compound & symmetry & case & method & reflectance (589 nm) [%] & n at 589 nm \\
\hline
tetragonal YbFCl & P4/nmm, #129 & at 12 GPa & HSE06+BSE & 10.21 & 1.939 \\